* SrSiOSe₂ (P2₁2₁2₁): SOGGA energy of formation -1.80 eV per atom
* NiFe₅Mn₂ (P4mm): HSE06 (remark: doubtful: it includes the strain energy of another functional's geometry) energy of formation 0.28 eV per atom
* Zn₃HgSTe₃ (R3m): MS-B86bl (remark: doubtful: the cell isn't fully relaxed) energy of formation -0.37 eV per atom
* Ba2Ga7Sn (P-4m2): LDA (remark: doubtful: it includes the strain energy of another functional's geometry) energy of formation -0.50 eV per atom